| crystal | case | functional | remark | result |
|---|---|---|---|---|
| a-HfO₂ (6.7 OH/nm²) | reaction O-H* + HfCl4 → O-HfCl3* + HCl at a full inhibitor layer of phenylphosphonic acid (bound by PhPO3H2 + OH* → PC6H5O3* + H* + H2O; 3.3 per nm²), in-plane cell area 1.19 nm², pressure of the gas 10 Pa | transition-state theory on optB88-vdW//r²SCAN+rVV10 | not checked against measurements; an unconfirmed saddle; one patch of a glass that a learned potential made; with estimated vibrations | Arrhenius E_a of the reaction from the adsorbed state at 250 °C 1.07 eV; decadic logarithm of the rate coefficient in s⁻¹ for reaction out of the adsorbed state at 250 °C 2.8; log10(k_rev/s⁻¹) at 250 °C 5.5; log10 of the probability of reaction per gas-surface collision at 250 °C -4.7 |
| clean W(110) | reaction C6H5* + H2 → C6H6 + H* at a full inhibitor layer of C6H6 (bound by C6H6 → C6H5* + ½ H2; 2.7 per nm²), in-plane cell area 1.48 nm², pressure of the gas 10 Pa | transition-state theory on optB88-vdW//r²SCAN+rVV10 | r2SCAN+rVV10 missed its lab check on layers' densities and losses; a lower path may exist; the saddle may be that of another motion | Arrhenius E_a of the reaction from the adsorbed state at 250 °C 0.57 eV; decadic logarithm of the rate coefficient in s⁻¹ for reaction out of the adsorbed state at 250 °C 5.7; log10(k_rev/s⁻¹) at 250 °C 1.0; log10 of the probability of reaction per gas-surface collision at 250 °C -9.8 |
| clean Ru(0001) | reaction Hf(NMe2)4 → C8H23HfN4* + H* (by C-H scission; Hf(NMe2)4 = tetrakis(dimethylamido)hafnium) at a full inhibitor layer of butyl(dimethylamino)dimethylsilane (bound by SiMe2(nBu)(NMe2) → SiC8H20N* + ½ H2; 1.9 per nm²), less one molecule per cell,, in-plane cell area 1.57 nm², pressure of the gas 10 Pa | transition-state theory on r²SCAN+rVV10 | not checked against measurements; a higher saddle may lie on the way; an unconfirmed saddle; the inhibitors move aside, over an unknown barrier; with estimated vibrations | Arrhenius E_a of the reaction from the adsorbed state at 250 °C 0.20 eV; log10 A (s⁻¹), reaction from the adsorbed state, 250 °C 13.1; decadic logarithm of the rate coefficient in s⁻¹ for reaction out of the adsorbed state at 250 °C 11.2; log10 of the probability of reaction per gas-surface collision at 250 °C 0.0 |
| amorphous SiO2 with 4.1 OH per nm² | reaction O-[C3H9Si]* + Si(NCO)4 → O-Si(NCO)3* + [C3H9Si]NCO at a full inhibitor layer of (dimethylamino)trimethylsilane (bound by SiMe3(NMe2) + H* → SiC3H9* + C2H7N; 2.8 per nm²), 1.45 nm² cell, gas at 10 Pa | transition-state theory on HSE06-D3(BJ)//r²SCAN+rVV10 | not checked against measurements; an unconfirmed saddle; one patch of a glass that a learned potential made; the slab has a lower form; with estimated vibrations | Arrhenius E_a of the reaction from the adsorbed state at 250 °C 2.54 eV; decadic logarithm of the rate coefficient in s⁻¹ for reaction out of the adsorbed state at 250 °C -14.5; log10(k_rev/s⁻¹) at 250 °C -11.7; log10 of the probability of reaction per gas-surface collision at 250 °C -25.9 |
| clean Cu(111) | reaction CoCp(CO)2 → Co(C5H5)(CO)* + CO* (CoCp(CO)2 = dicarbonyl(cyclopentadienyl)cobalt), in-plane cell area 0.88 nm², pressure of the gas 10 Pa | transition-state theory on r²SCAN+rVV10 | this method missed its lab check on sticking probabilities; a structure isn't fully relaxed | Arrhenius E_a of the reaction from the adsorbed state at 250 °C 0.26 eV; log10 A (s⁻¹), reaction from the adsorbed state, 250 °C 13.1; decadic logarithm of the rate coefficient in s⁻¹ for reaction out of the adsorbed state at 250 °C 10.6; log10(k_rev/s⁻¹) at 250 °C 8.1; log10 of the forward turnover frequency in s⁻¹ at 250 °C, neglecting the reverse reaction 4.2 |
| a-Ta₂O₅ (4.7 OH/nm²) | reaction [C4H9S]* + MoCl5 → Cl* + [C4H9S]MoCl4 at a full inhibitor layer of butanethiol (bound by BuSH + OH* → C4H9S* + H2O; 3.1 per nm²), less one molecule per cell,, in-plane cell area 1.27 nm², pressure of the gas 10 Pa | transition-state theory on rev-vdW-DF2//r²SCAN+rVV10 | not checked against measurements; one patch of a glass that a learned potential made; the slab has a lower form; with estimated vibrations | Arrhenius E_a of the reaction from the adsorbed state at 400 °C 0.18 eV; decadic logarithm of the rate coefficient in s⁻¹ for reaction out of the adsorbed state at 400 °C 11.9; log10(k_rev/s⁻¹) at 400 °C 12.3 |
| β-Si3N4(0001) with 6.0 OH and 6.0 NH per nm², carrying the product of O-H* + Mo(NtBu)2(NMe2)2 → O-Mo(NtBu)2(NMe2)* + HNMe2 | reaction Mo(NtBu)2(NMe2)* + H2 → MoH(NtBu)2* + HNMe2, in-plane cell area 1.50 nm², pressure of the gas 10 Pa | transition-state theory on r²SCAN+rVV10 | not checked against measurements; the adsorbed and transition states count from slightly different forms of the surface; the precursor's own reaction is doubtful; the reference surface relaxed to a lower form; the slab has a lower form | Arrhenius E_a of the reaction from the adsorbed state at 250 °C 1.39 eV; log10 A (s⁻¹), reaction from the adsorbed state, 250 °C 10.5; decadic logarithm of the rate coefficient in s⁻¹ for reaction out of the adsorbed state at 250 °C -3.0 |
| Si(100)-(2×1), with one H on each dimer atom | reaction Si-H* + MoOCl4 → Si-Cl* + MoHOCl3, 1.18 nm² cell, gas at 10 Pa | transition-state theory on optB88-vdW//r²SCAN+rVV10 | r2SCAN+rVV10 missed its lab check on sticking probabilities; an electron probably moves on adsorption | Arrhenius E_a of the reaction from the adsorbed state at 250 °C 0.85 eV; decadic logarithm of the rate coefficient in s⁻¹ for reaction out of the adsorbed state at 250 °C 4.0 |
| a-Al₂O₃ (7.2 OH/nm²) | reaction [C8H18O3P]* + Mo(CO)6 → [C8H18O3P]Mo(CO)5* + CO at a full inhibitor layer of octylphosphonic acid (bound by OctPO3H2 → OctPO3H2*; 4.5 per nm²), less one molecule per cell,, in-plane cell area 1.11 nm², pressure of the gas 10 Pa | transition-state theory on rev-vdW-DF2//r²SCAN+rVV10 | not checked against measurements; one patch of a glass that a learned potential made; the reference layer relaxed to a lower form; the slab has a lower form; with estimated vibrations | Arrhenius E_a of the reaction from the adsorbed state at 250 °C 1.95 eV; decadic logarithm of the rate coefficient in s⁻¹ for reaction out of the adsorbed state at 250 °C -6.5; log10(k_rev/s⁻¹) at 250 °C 11.6; log10 of the probability of reaction per gas-surface collision at 250 °C -19.1 |
| amorphous MoO3 with 4.1 OH per nm² (a model of molybdenum's native oxide) | reaction C4H9S* + H2O → BuSH + OH* at a full inhibitor layer of butanethiol (bound by BuSH + OH* → C4H9S* + H2O; 4.1 per nm²), 1.46 nm² cell, gas at 10 Pa | transition-state theory on optB88-vdW//r²SCAN+rVV10 | r2SCAN+rVV10 missed its lab check on layers' densities and losses; an upper limit; from a constrained structure, not a true saddle; one patch of a glass that a learned potential made; with estimated vibrations | Arrhenius E_a of the reaction from the adsorbed state at 250 °C 1.27 eV; decadic logarithm of the rate coefficient in s⁻¹ for reaction out of the adsorbed state at 250 °C 2.3; log10 of the probability of reaction per gas-surface collision at 250 °C -10.1 |
| Si0.5Ge0.5(100)-(2×1), with one H on each dimer atom | reaction Ge-H* + B2H6 → Ge-B2H5* + H2, 1.22 nm² cell, gas at 10 Pa | transition-state theory on HSE06-D3(BJ)//r²SCAN+rVV10 | r2SCAN+rVV10 missed its lab check on sticking probabilities; one random arrangement of the alloy; other bonds change too | Arrhenius E_a of the reaction from the adsorbed state at 250 °C 1.20 eV; decadic logarithm of the rate coefficient in s⁻¹ for reaction out of the adsorbed state at 250 °C 0.5; log10(k_rev/s⁻¹) at 250 °C -0.7; log10 of the probability of reaction per gas-surface collision at 250 °C -12.2 |
| clean (100) surface of TiN | reaction [C6H6N]* + GaCl3 → Cl* + [C6H6N]GaCl2 at a full inhibitor layer of aniline (bound by aniline → C6H6N* + ½ H2; 4.5 per nm²), in-plane cell area 1.78 nm², pressure of the gas 10 Pa | transition-state theory on rev-vdW-DF2//r²SCAN+rVV10 | not checked against measurements; an unconfirmed saddle; its electronic state is in doubt; with estimated vibrations | Arrhenius E_a of the reaction from the adsorbed state at 250 °C 1.65 eV; decadic logarithm of the rate coefficient in s⁻¹ for reaction out of the adsorbed state at 250 °C -2.8 |
| bare NiAl(110) | reaction HfCp(NMe2)3 → C11H22HfN3* + H* (by C-H scission; HfCp(NMe2)3 = (cyclopentadienyl)tris(dimethylamido)hafnium), 0.92 nm² cell, gas at 10 Pa | transition-state theory on r²SCAN+rVV10 | this method missed its lab check on sticking probabilities; crowded by its periodic images | Arrhenius E_a of the reaction from the adsorbed state at 250 °C 1.06 eV; log10 A (s⁻¹), reaction from the adsorbed state, 250 °C 15.4; decadic logarithm of the rate coefficient in s⁻¹ for reaction out of the adsorbed state at 250 °C 5.2 |
| molybdenum (110) surface with an ordered (2×1) oxygen adlayer in three-fold hollows at half-monolayer coverage | reaction HfCp(NMe2)3 → C11H22HfN3* + H* (by C-H scission, on the surface's metal atoms; HfCp(NMe2)3 = (cyclopentadienyl)tris(dimethylamido)hafnium), in-plane cell area 1.12 nm², pressure of the gas 10 Pa | transition-state theory on r²SCAN+rVV10 | this method missed its lab check on sticking probabilities; a lower path may exist; crowded by its periodic images; other bonds change too; with estimated vibrations | Arrhenius E_a of the reaction from the adsorbed state at 250 °C 0.60 eV; log10 A (s⁻¹), reaction from the adsorbed state, 250 °C 14.7; decadic logarithm of the rate coefficient in s⁻¹ for reaction out of the adsorbed state at 250 °C 9.0 |
| hydroxylated monoclinic ZrO2(-111), with 4.5 bridging OH per nm², carrying the product of O-H* + Mo(NtBu)2(NMe2)2 → O-Mo(NtBu)2(NMe2)* + HNMe2 | reaction Mo(NtBu)2(NMe2)* + H2 → MoH(NtBu)2* + HNMe2, in-plane cell area 1.33 nm², pressure of the gas 10 Pa | transition-state theory on r²SCAN+rVV10 | not checked against measurements | Arrhenius E_a of the reaction from the adsorbed state at 250 °C 1.62 eV; log10 A (s⁻¹), reaction from the adsorbed state, 250 °C 10.6; decadic logarithm of the rate coefficient in s⁻¹ for reaction out of the adsorbed state at 250 °C -5.0; log10(k_rev/s⁻¹) at 250 °C -1.2; E_a for desorption of the gaseous product (Arrhenius, 250 °C) 0.76 eV; log10 of the attempt frequency for desorption of the volatile product in s⁻¹ at 250 °C 17.6 |